{"compound": "triclinic CaGe2O5", "system": "Pt dopant on a Ca site, 1 of 4 replaced", "method": "HSE06 hybrid DFT", "theoretical largest eigenvalue gap in the neighborhood of the Fermi level [eV]": 2.522, "theoretical electronic gap between occupied and empty levels [eV]": 2.522}
{"compound": "InSn2SbSe5", "space_group": "Cmc21, No. 36", "system": "free-standing 2D crystal, 2 ML", "method": "HSE12s", "electron affinity [eV]": 3.68}
{"compound": "InSc2Se", "space_group": "P63/mmc, No. 194", "method": "GGA-PBEsol", "elastic constant C33 [GPa]": 124.8, "elastic constant C44 [GPa]": 61.26, "Poisson's ratio (Voigt–Reuss–Hill average)": 0.269, "v_L (polycrystal) [km s⁻¹]": 4.914, "transverse elastic wave velocity in the polycrystal [km s⁻¹]": 2.762, "θ_D from the mean sound velocity [K]": 327.7}
{"compound": "Ag3CuIn", "space_group": "Pnma", "method": "GGA-PBEsol", "B_0 [GPa]": 111}
{"compound": "Nb4Ba3O12", "space_group": "Im-3m, No. 229", "system": "neutral Nb vacancy defect, 38-atom cell, μ_i = μ_i(pure element)", "method": "r2SCAN meta-GGA", "defect formation enthalpy ΔH_f [eV]": 7.75}
{"compound": "SnGe3(100) surface", "space_group": "C2, No. 5", "system": "H-capped slab of thickness 4.2 Å", "method": "r2SCAN meta-GGA", "E_surf with the bulk solid and H2 molecules as reference states [J m-2]": 0.346}
{"compound": "PdFeP(100) surface", "space_group": "P4/nmm, No. 129", "system": "slab thickness = 7.2 Å", "method": "PBEsol+DMFT", "theoretical energy band gap [eV]": 0.00}
{"compound": "Al3Cu4", "space_group": "R-3, No. 148", "method": "r2SCAN meta-GGA", "average DOS within approximately ±0.4 eV of the Fermi level [states/eV per atom]": 0.172, "polycrystalline shear modulus in the Voigt-Reuss-Hill approximation [GPa]": 49.01, "Young's modulus (Voigt–Reuss–Hill average) [GPa]": 131.8, "elastic constant C11 [GPa]": 264.5, "elastic constant C12 [GPa]": 97.36, "elastic constant C13 [GPa]": 62.97}
{"compound": "YScAl2N4", "space_group": "R3m", "method": "HSE06 hybrid DFT", "theoretical minimum direct band gap [eV]": 2.328}
{"compound": "lithium niobite", "space_group": "P63/mmc, No. 194", "system": "Mg dopant on a Li site, 1 of 8 replaced", "method": "rMS-RPBEl", "theoretical largest eigenvalue gap in the neighborhood of the Fermi level [eV]": 1.755, "theoretical electronic gap between occupied and empty levels [eV]": 0.000}
{"compound": "OsCoV2", "space_group": "P4/mmm, No. 123", "method": "PBEsol+DMFT", "maximum dynamically screened moment of a d shell in the paramagnetic state [μ_B]": 0.996, "maximum equal-time d-shell moment [μ_B]": 1.862}
{"compound": "K4H3F", "space_group": "Pm-3m, No. 221", "system": "S dopant on a F site, 1 of 4 replaced", "method": "GGA-PBEsol", "net spin magnetic moment per cell [μ_B]": 1, "maximum spin magnetic moment on a single atom [μ_B]": 0.266}
{"compound": "BiSn2LiSe4", "space_group": "P2/m, No. 10", "system": "Hf dopant on a Bi site, 1 of 4 replaced", "method": "r2SCAN meta-GGA", "substitution energy E_sub [eV]": -2.21}
{"compound": "GaYO3", "space_group": "R-3c, No. 167", "method": "rSCAN", "conduction-band effective mass [m_0]": 0.54}
{"compound": "Ga8TeSe5S2", "space_group": "P1, No. 1", "method": "HSE06+D3(BJ)", "theoretical largest eigenvalue gap in the neighborhood of the Fermi level [eV]": 1.789, "theoretical electronic gap between occupied and empty levels [eV]": 1.789}
{"compound": "Al2NiNb(110) surface", "space_group": "P4/mmm, No. 123", "system": "slab thickness = 10.1 Å", "method": "GGA-PBEsol", "average DOS within approximately ±0.2 eV of the Fermi level [states/eV per atom]": 0.472}